| Crystal | Case | Functional | Mo Bader charge (ground state) [e] | Bader atomic charge q(Mo) in the core-hole final state, hole charge counted [e] |
|---|---|---|---|---|
| p(2×1)-O/Mo(110) (0.5 ML, threefold hollow) | surface Mo atom (bonded to 2 O and 10 Mo, and to N of the adsorbate; 0.9 Å below the adsorbate-free surface's top heavy atom) beside intact adsorbed NMe3, areal coverage of 0.89 per square nanometer | r2SCAN on r2SCAN+rVV10 geometries | 0.75 | 0.29 |